crystal  system  method  remark  heat of solution ΔH_sol at the solubility limit [eV]  volume difference relative to the pure host [Å³ per solute atom]  strongest impurity–vacancy binding energy (vacancy on a neighbouring site) [eV]
L12 TiPt3  dilute As impurity  r²SCAN  it replaces Ti  1.51  2.7  0.01